Ca2Mn4PbGe3 (Amm2) was studied in DFT-PBEsol, where its bulk modulus B equals 85 GPa.